We ran r²SCAN on the (110) surface of ZnAl2GeSb4 [I-42m] and found that its γ_surf is 0.6 J/m^2. When a (112) slab of tetragonal ordered Cd₀.₅Zn₀.₅P₂ [No. 76] is calculated with r²SCAN (remark: may be polar), the γ_surf is 0.8 J/m^2.